Formula, Space group, System, Functional, E_surf [J/m²]
(102)-oriented tetragonal LaZn2PN4 surface, I-42m, "top layer N, then N and LaZn2P", r²SCAN, 1.55